DFT results

1. gas-phase ligand-exchange reaction GaF3 + SiH(CH3)3 → GaHF2 + SiF(CH3)3: ωB97X-D3(BJ) r(Ga–F) of the reacting bond in the first reactant 1.73 Å, MBO of the reacting Ga–F bond in reactant 1 1.06, Hirshfeld atomic charge on gallium in reactant 1 0.83 e, length of the reacting Si–H bond in the second reactant 1.49 Å, Mayer bond order in reactant 2 of the Si–H bond involved in the reaction 0.94, Hirshfeld charge of the silicon atom in the second reactant 0.36 e